Calculated properties

RPBE//rev-vdW-DF2 gives CH2CH2OH adsorbed on ethylbenzene-precovered Ru(0001) (1.3 PhEt/nm²) (1.59 nm² cell, PhEt: ethylbenzene) (remark: the same calculation in rev-vdW-DF2 missed its lab check on clean surfaces; the clean surface's cell may differ in width) a change in E_ads with respect to the pristine surface (positive = less strongly bound) of 0.31 eV.